| formula | space group | system | functional | surface formation energy [J m-2] |
|---|---|---|---|---|
| LiPd3H4 | I4/mmm | (101) surface | r2SCAN | 0.84 |